First-principles data

crystal, space group, system, method, result
GeTa2C2Sn, P3m1, +0.5% biaxial strain in the (0001) plane, DFT-PBE, average volume per atom 17.5 Å^3/atom
SnHfO₃, R3̄, "(0001) biaxial strain, ε = +1.5%", r2SCAN+rVV10, orientationally averaged effective hole mass (harmonic average) 0.567 m_0; ΔE vs. the undeformed cell 4.865 meV atom⁻¹; mean in-plane normal stress in the tension-positive convention 3.180 GPa